Calculated properties

compound	symmetry	method	result
Sc2CuAs	P21/m, #11	r2SCAN	bulk elastic modulus 99 GPa
Zr2RuGe2	C2/m, #12	r2SCAN	Zr 4d partial density of states at the Fermi level per eV per Zr atom 0.49; Ru 4d partial density of states at the Fermi level per eV per Ru atom 0.51; Ge 4s partial density of states at the Fermi level per eV per Ge atom 0.006; Ge 4p partial density of states at the Fermi level per eV per Ge atom 0.098
CsRbK2OI2	I4mm, #107	r²SCAN+rVV10	rigidity modulus 5.2 GPa; Young's modulus 14.1 GPa; Poisson's ratio ν 0.35; mass density 3.58 g/cm^3; bulk modulus 15.7 GPa; universal anisotropy index A^U 13
Sr2AgGe2Si	Fmmm, #69	r2SCAN	elastic constant C11 146 GPa; elastic constant C12 20.0 GPa; elastic constant C13 39.8 GPa; elastic constant C22 85.6 GPa; elastic constant C23 19.0 GPa; elastic constant C33 146 GPa
Mg4HfNb3N8	R-3m, #166	r2SCAN	hyperbolic bandwidth 0.58 eV; mean ε2 over 800–2500 nm (interband only, no Drude term) 4.3
La4CSe2S	P2/m, #10	r²SCAN+rVV10	elastic constant C44 63.9 GPa; elastic constant C55 61.7 GPa; elastic constant C66 47.9 GPa; elastic constant C15 -22.1 GPa; elastic constant C25 23.4 GPa; elastic constant C35 -0.2 GPa
Rb2CdSnBr6	R-3, #148	r²SCAN+rVV10	electric field gradient (EFG) V_zz at tin nuclei 1.44 ×10²¹ V/m²; Sn quadrupolar asymmetry parameter η_Q 0.00; electric field gradient (EFG) V_zz at bromine nuclei 23.1 ×10²¹ V/m²; Br quadrupolar asymmetry parameter η_Q 0.02; magnitude of the Br quadrupole coupling constant 172 MHz; position of the highest-frequency peak in the bromine NQR spectrum 86.2 MHz
CuZn3	P63/mmc, #194	r2SCAN	shortest Cu–Zn distance 2.61 Å